Q: What does BEEF-vdW, on RPBE's structures give for the Mg6Zr2C(0001) surface (R-3m)?
A: The E_ads(H) from BEEF-vdW is -0.04 eV, the E_ads(N) from BEEF-vdW is -0.70 eV and the hydrogen adsorption energy minus nitrogen adsorption energy with the BEEF-vdW functional is 0.66 eV.

Task: estimate the HSEsol result for Li2ZnGaAlS5 (C2).
Answer: magnetic moment 0.00 μB/atom

Q: What does DFT (r2SCAN) give for Ag4Ru4O13 (P2/c)?
A: The mass density is 6.73 g cm⁻³, the formation energy ΔE_cp relative to the most competing phases is 32 meV per atom, the cohesive energy is 4.24 eV/atom and the N(E_F) is 0.31 per eV per atom.

Q: What does DFT (r2SCAN) give for Cs2LiPO4 (F-43m) (remark: with most of the surface rearranged)?
A: The flatness of the Wulff polyhedron is 1 and the crystal elongation from the Wulff construction is 1.

Task: estimate the DFT (r2SCAN) result for the Zr3Ni6Be2(310) surface (Im-3m) (spin-paired calculation).
Answer: γ_surf 2.34 J m-2

Task: estimate the HSEsol result for CaPm31N31S (P1).
Answer: E_f -1.61 eV/atom

Task: estimate the hybrid DFT (HSE06) result for Mg38GeO40 (I4/m).
Answer: mean atomic volume 9.4 A^3/atom

Task: estimate the DFT (PBEsol) result for GaHfTe (P4/nmm).
Answer: E_f -0.62 eV/atom

Task: estimate the DFT (r2SCAN) result for the (0001) surface of ZnMoN2 (P63/mmc).
Answer: γ_surf 1.58 J m-2

Q: What does r2SCAN+rVV10 give for CoGa7Sb8 (F-43m)?
A: The magnetic moment is 0.13 μB/atom.

Q: What does HSE06 with spin-orbit coupling give for AgBiO2 (C2/c)?
A: The offset of the lowest direct bandgap above the fundamental bandgap (HSE06 hybrid functional with spin–orbit interaction) is 0.00 eV and the spin–orbit lowering of the HSE06 gap E_g is 0.05 eV.

Q: What does hybrid DFT (HSE06) give for bixbyite indium oxide?
A: The E_f is -1.63 eV/atom.
In the lab, In2O3 (Ia-3) shows a formation enthalpy of -1.92 eV/atom (C-M2O3 type, 298 K).

Q: What does DFT (PBEsol) give for the Hf4ReZn3(121) surface (Pmmm)?
A: The electron work function is 4.39 eV.

Q: What does r2SCANh give for Mg3AsN (Imma)?
A: The calculated E_g is 2.52 eV.

Q: What does r2SCAN+rVV10 give for Ba2P2S6 (P21/c)?
A: The mass density is 3.44 g cm⁻³, the formation energy ΔE_cp relative to the most competing phases is -64 meV per atom and the cohesive energy is 4.40 eV/atom.

Task: estimate the r2SCAN+U result for Ba6Mg2MnHfMo2O18 (I4/mmm).
Answer: mean atomic volume 13.3 A^3/atom

Task: estimate the DFT (r2SCAN) result for Ca9Sb2(BO3)3As (P63/mcm).
Answer: calculated E_g 2.67 eV

Task: estimate the DFT (r2SCAN) result for Hg3O2F2 (P42/mbc).
Answer: E_f -0.83 eV/atom

Q: What does r2SCAN+U give for the Ba3CaLa2Fe6O16(111) surface (P4mm)?
A: The γ_surf is 1.15 J m-2.

Task: estimate the DFT (r2SCAN) result for CoPd2 (P-3m1).
Answer: mass density 10.86 g cm⁻³, formation energy ΔE_cp relative to the most competing phases 40 meV per atom, cohesive energy 4.29 eV/atom and N(E_F) 0.92 per eV per atom

Task: estimate the band alignment (HSE06, as a correction to r2SCAN+rVV10) result for the Li4GaAl3Te4Se4(010) surface (P1) (against: water).
Answer: height of the HSE06 conduction band edge above the water reduction level at pH 7 0.81 eV, depth of the valence band edge below the water oxidation level at pH 7 with the HSE06 hybrid functional 0.94 eV and HSE06 limiting driving force for water splitting at pH 7 on the most stable surface 0.81 eV

Task: estimate the DFT (r2SCAN) result for Zn2Sc3In5Sn2O18 (P3).
Answer: E 199 GPa

Task: estimate the hybrid DFT (HSE06) result for Ga2Al5IrO12 (P-1) (carriers: electrons).
Answer: HSE06 conduction-band effective mass in the light-mass direction 0.36 m_e, m_e* (HSE06, heaviest direction) 0.41 m_e, assured conduction-band density of states effective mass at the HSE06 level 0.38 m_e, HSE06 minimum direct CB1–CB2 splitting near the CBM 0.59 eV and smallest vertical energy difference, up to 5 eV, between the electron band and the next band near the conduction band edge in HSE06 0.59 eV

Q: What does hybrid DFT (HSE06) give for Ba5PbBi6O17F (P1)?
A: The calculated min. direct gap is 1.50 eV.